| compound | space group | theory | remark | maximum zone-center phonon frequency (no LO-TO splitting) [1/cm] |
|---|---|---|---|---|
| Nb2Ta5 | I4/mmm | MACE-MPA-0 (machine-learned potential) | without LO-TO splitting | 195 |